DFT results

## InGaZnO4 (amorphous, quench rate = 3 K/ps), O atom (bonded to 1 In, 1 Ga and 2 Zn; 3.50 Å from the defect) at interstitial H (charge +1; as a hydroxyl; nearest metals Zn at 2.4 Å, Zn at 2.5 Å, In at 2.6 Å, In at 2.8 Å and Ga at 3.3 Å)
HSE06 on r2SCAN geometries results
remark: such values missed their lab check; a learned potential made the glass
oxygen-17 quadrupolar coupling C_Q: 2.76 MHz